Calculated properties

| compound | space group | theory | remark | volume per atom [Å³/atom] |
|---|---|---|---|---|
| Bi<sub>2</sub>UO<sub>6</sub> | No. 164 | HSE | - | 13.7 |
| LiPtSn | F-43m | HSE12s | - | 19.4 |
| NbZr<sub>2</sub>ScC<sub>4</sub> | No. 74 | GGA-PBEsol | - | 12.1 |
| Cs2In2As2O | C2/m | r²SCAN | - | 30.2 |
| FeSr<sub>2</sub>O<sub>3</sub> | No. 71 | GGA-PBEsol | doubtful | 14.1 |
| Al<sub>4</sub>Cu<sub>4</sub>Te<sub>3</sub>SeS<sub>4</sub> | No. 1 | r²SCAN | - | 21.9 |
| AgCuNaPS<sub>4</sub> | No. 82 | r²SCAN | - | 20.6 |
| SnHf<sub>2</sub>S<sub>6</sub> | No. 162 | rVV10 | - | 23.3 |
| PbAt<sub>2</sub> | No. 166 | rev-vdW-DF2 | - | 44.8 |
| PtLi<sub>3</sub>NaO<sub>4</sub> | No. 8 | MACE-MPA-0 (machine-learned potential) | - | 12.0 |
| ordered Hf<sub>0.75</sub>Zr<sub>0.25</sub>O<sub>2</sub> | No. 6 | r²SCAN | - | 9.9 |
| Pd<sub>3</sub>Co<sub>2</sub>Fe | No. 8 | EAM (force field) | doubtful | 13.2 |
| CaRhSi | P4/nmm | PET-OMAD-S (machine-learned potential) | - | 19.2 |
| CsHS<sub>2</sub>O<sub>7</sub> | No. 2 | r²SCAN | - | 16.1 |
| Co<sub>2</sub>ZrP<sub>2</sub> | No. 69 | r²SCAN | - | 12.6 |
| CsLi2Sb | Pmmn | GGA-PBEsol | - | 30.7 |
| ScY<sub>2</sub>C | No. 15 | r²SCAN | - | 23.7 |
| PtRb<sub>2</sub>C<sub>6</sub>N<sub>6</sub> | No. 162 | SevenNet-l3i5+D3(BJ) (machine-learned potential) | - | 23.3 |
| Cd<sub>4</sub>RhY | No. 216 | r²SCAN | - | 20.2 |
| PdTiP | No. 62 | GGA-PBEsol | - | 14.0 |
| Li<sub>2</sub>SiS<sub>3</sub> | No. 9 | GGA-PBEsol | - | 19.1 |
| HgCd<sub>3</sub>Sn<sub>4</sub>S<sub>8</sub> | No. 164 | r²SCAN | - | 25.8 |
| Cd<sub>2</sub>K<sub>2</sub>STe<sub>2</sub> | No. 12 | GGA-PBEsol | - | 32.5 |
| Zn<sub>5</sub>Pd<sub>4</sub>Rh | No. 123 | GGA-PBEsol | - | 13.6 |